{"formula": "AgAu2Ni3Pb2", "sg": "Amm2, #38", "xc": "r²SCAN", "density of states N(E) averaged over approximately EF ± 0.2 eV [states/eV per atom]": 0.634}